According to r2SCAN+rVV10, OsVTe3 [P2_1/m, monoclinic] has an interlayer sliding barrier of 4.93 meV/Å² and an energy barrier for interlayer sliding at the more resistant gap if two exist of 4.93 meV/Å².
At the r2SCAN+rVV10 level, VOCl [Pmmn, orthorhombic] shows an interlayer sliding barrier of 4.26 meV/Å² and an energy barrier for interlayer sliding at the more resistant gap if two exist of 4.26 meV/Å².
At the r2SCAN+rVV10 level, 1T-PtSe2 [P-3m1, trigonal] shows an interlayer sliding barrier of 4.14 meV/Å².
At the optB86b-vdW level, 1T-TiSe2 shows an interlayer sliding barrier of 4.02 meV/Å² and an energy barrier for interlayer sliding at the more resistant gap if two exist of 4.02 meV/Å².
At the r2SCAN+rVV10 level, CdI2-type VI2 [P-3m1] shows an interlayer sliding barrier of 1.09 meV/Å² and an energy barrier for interlayer sliding at the more resistant gap if two exist of 1.09 meV/Å².
At the r2SCAN+D4 level, YSe3 [Cmcm, orthorhombic] shows an interlayer sliding barrier of 2.66 meV/Å² and an energy barrier for interlayer sliding at the more resistant gap if two exist of 2.66 meV/Å².
According to r2SCAN+D4, AsTe2 [C2/m] has an interlayer sliding barrier of 2.39 meV/Å² and an energy barrier for interlayer sliding at the more resistant gap if two exist of 2.39 meV/Å².
According to r2SCAN+rVV10, NbBr2 [C2/m] has an interlayer sliding barrier of 2.18 meV/Å².